gas-phase ion-pair formation e⁻ + Mo(NtBu)Me2 → Mo(NtBu)Me⁺ + CH3⁻ + e⁻; PBE0-D3(BJ)//ωB97X-D3(BJ) (remark: not checked against measurements); thermodynamic threshold energy at 0 K 8.98 eV
Si(110) with a single fluorine atom chemisorbed on each first-layer silicon atom, etch step (*Si)SiF3 + *Si-F → *Si-*Si + SiF4(g) (SiF4 leaving, with a neighbour's F; once the site has reacted with 2 F2), 1.25 nm² cell; r2SCAN+rVV10 (remark: its k-points omit Γ, so the gap may be too wide); calculated electronic band gap of the thin slab prior to the step, with surface states included 2.02 eV
tetragonal perovskite TiBaO$_3$, P interstitial defect, in the growth that favours it most, with chemical potentials relative to the elements of -0.32 eV for P; r2SCAN with HSE06 band edges (remark: the perfect host is probably unstable at 0 K; a lower state may be missing; an unsure finite-size correction; not checked against measurements); formation energy at the VBM for charge state +5 -7.60 eV; defect formation energy E^f for a mid-gap Fermi level 0.66 eV
amorphous InGaZnO4 (cooled at 270 K/ps), Zn atom (bonded to 4 O; 3.62 Å from the defect) at an O vacancy (charge +2; the missing O was bonded to 2 In and 1 Zn; nearest metals Zn at 2.0 Å, In at 2.0 Å, In at 2.6 Å, Ga at 3.1 Å and Ga at 3.2 Å); HSE06 on r2SCAN geometries (remark: such values missed their lab check; a learned potential made the glass); C_Q(⁶⁷Zn) 26.8 MHz
third intermediate in the aqueous cleavage of the Si-N bond of Si(NH2)3-NHSi(OH)3 (a cluster model of silicon nitride) by OH⁻, 3 further explicit waters, etchant at 1 mol/L, associative path; at this point: adduct; ωB97M-V/SMD//B3LYP-D4; bond order (Wiberg) of the Si–N linkage to the departing fragment 0.47; intrinsic atomic orbital partial charge on the central silicon atom 1.73 e; leaving-nitrogen IAO charge -0.95 e; WBI(Si–O, new bond) 0.71
amorphous indium gallium zinc oxide with an atomic ratio of In:Ga:Zn = 2:2:1, In atom (neighbours O at 2.15, 2.18, 2.18, 2.18 and 2.31 Å; H at 1.89 Å; nearest metal Ga at 3.02 Å; 1.89 Å from the defect) at interstitial H (charge -1; as H on metal; nearest metals In at 1.9 Å, In at 1.9 Å, Zn at 3.0 Å, Ga at 3.3 Å and In at 3.4 Å); DFT-r2SCAN (remark: not checked against measurements; a learned potential made the glass; usually not the lowest form at this charge; without the cell's charged background, about 0.2 eV higher per unit of positive charge; with the core hole its sign may differ); initial-state contribution to the In 1s binding energy shift from the average over In atoms in the defect-free film 0.03 eV; initial-state In 1s core-level binding energy shift relative to the same atom in the defect-free structure -0.35 eV
clean Ge(001)-2×1, reaction SiH3CH3(g) → SiH2CH3* + H* (dissociative adsorption; SiH2CH3 goes to the Ge atom and H to the B atom) at the two atoms of one dimer (bare Ge and bare B), 2.56 nm² cell; transition-state theory on rev-vdW-DF2//r2SCAN+rVV10 (remark: r2SCAN+rVV10 missed its lab check on barriers; a barrierless path may exist; a higher saddle may lie on the way; a lower path may exist; the saddle covers only a later part of the step; the saddle may be that of another motion); lg(r/s⁻¹) per free surface site, gas → TS, 1 Torr, 300 °C 4.6; lg(r/s⁻¹) per free surface site, gas → TS, 1 Torr, 400 °C 4.2; lg(r/s⁻¹) per free surface site, gas → TS, 1 Torr, 500 °C 3.9; decadic logarithm of the kinetic constant in 1/s from the starting configuration of the reaction path at 300 °C 11.8; decadic logarithm of the kinetic constant in 1/s from the starting configuration of the reaction path at 400 °C 12.0; decadic logarithm of the kinetic constant in 1/s from the starting configuration of the reaction path at 500 °C 12.0
gas-phase dissociative electron attachment e⁻ + SiF3(NHMe) → SiF3 + NHMe⁻; r2SCAN-D4//ωB97X-D3(BJ) (remark: not checked against measurements); thermodynamic threshold energy at 0 K 4.21 eV
4H-SiC, Zr replacing C, 4H polytype, quasi-cubic (k) C site, charge +1, 1 unpaired electron, Zr relaxed off the site, no free-carrier scattering, 1e20 defects/cm³, averaged over directions; r2SCAN + T-matrix and Boltzmann transport (remark: this method missed its lab check on dopants that give free carriers; the defect's scattering is probably a little low; leaves out scattering by the defect's spin or reorientation); phonon thermal conductivity at 300 K with mean free paths limited to 20 nm by boundary scattering 19.6 W/(m·K); phonon thermal conductivity at 300 K with mean free paths limited to 100 nm by boundary scattering 34.6 W/(m·K); phonon thermal conductivity at 300 K with mean free paths limited to 1000 nm by boundary scattering 56.1 W/(m·K)
net deposition reaction MoCl$_5$ (g) + 13⁄4 SiH$_3$CH$_3$ (g) -> MoSi$_2$ (s) + 5⁄4 SiCl$_4$ (g) + 13⁄4 H$_2$ (g) + 13⁄4 CH$_4$ (g); optB88-vdW//rev-vdW-DF2 (remark: this method missed its lab check, putting depositions too far uphill); electronic reaction energy ΔE$_r$ -5.21 eV; reaction Gibbs energy at 200 °C with all gaseous species at partial pressures of 1 bar -6.55 eV; reaction Gibbs energy at 300 °C with all gaseous species at partial pressures of 1 bar -6.84 eV; reaction Gibbs energy at 400 °C with all gaseous species at partial pressures of 1 bar -7.13 eV
amorphous indium gallium zinc oxide with an atomic ratio of In:Ga:Zn = 4:1:1, O atom (bonded to 3 In at 2.05 to 2.07 Å), defect-free, quenched sample 4; DFT-r2SCAN (remark: such values missed their lab check; a learned potential made the glass); ¹⁷O NMR quadrupolar coupling parameter C_Q 6.04 MHz; quadrupole asymmetry parameter η 0.33
Ga(NMe2)3 adsorbed on hydroxylated wurtzite ZnO(10-10), with 3.0 terminal OH, 3.0 bridging OH and 3.0 H2O per nm², coverage 0.75 per nm², intact; r2SCAN+rVV10 (remark: at best metastable, as a reacted form is lower in r2SCAN+rVV10; a bond of the surface opens); shortest interfacial Ga-O bond, adsorbate Ga to substrate O 1.94 Å; d$_{min}$(H···N) for O-H···N hydrogen bonds donated by the surface 1.74 Å; largest Δd(Ga-N) on adsorption 0.086 Å; largest Δd(C-H) on adsorption 0.017 Å; largest Δd(C-N) on adsorption 0.016 Å
an extra Ge atom in hydrogenated amorphous silicon carbonitride (SiCN:H) with 39% H, Fermi level at mid-gap; DFT-r2SCAN (remark: not checked against measurements; the glass is a bond-switching model; no lower charge was tried); lowest-energy charge state 0.00 e
surface reaction CHC(CH)O_ads → CHC(C)O_ads + H_ads on single-crystal Ru(10-15); harmonic transition-state theory on rev-vdW-DF2 (remark: this method missed its lab check on barriers); log10 of the rate constant of the forward reaction in s⁻¹ at 200 °C 10.1; log10 of the rate constant of the forward reaction in s⁻¹ at 300 °C 10.6; log10 of the rate constant of the forward reaction in s⁻¹ at 400 °C 11.0; log₁₀(k_−1/s⁻¹), reverse step, per site with θ = 1 for each reacting adsorbate, T = 300 °C 7.0
alpha-quartz SiO$_2$ (P3$_2$21), complex of As replacing Si and B replacing Si, charge +1, spin 1/2, about C1 symmetry, nucleus: As with 4 O at 1.66 to 1.68 Å, part of the defect, 3.92 Å from the atom with the most spin; DD-PBE0 on HSE06 geometries (remark: HSE06, which gave the structure, may spread the hole too far); ⁷⁵As NQCC -38.3 MHz; ∫(ρ↑ − ρ↓) dV over the atom's Voronoi cell -0.001 electrons
chlorine-assisted abstraction N$_2$H$_4$* + Cl* → NH$_2$NH* + HCl* on Mo(110) precovered with 5.3 Cl per nm², 1.12 nm² cell; harmonic transition-state theory on RPBE//rev-vdW-DF2 (remark: an adsorbed state may be short-lived; the layer rearranges into a higher form than its reference, and a lower one may exist); log₁₀(k_−1/s⁻¹), reverse step, per site with θ = 1 for each reacting adsorbate, T = 300 °C 11.9